Computed values

r2SCAN gives Mg2Ge3O8 (C2/m) a hole effective mass (harmonic mean over directions) of 2.686 m₀.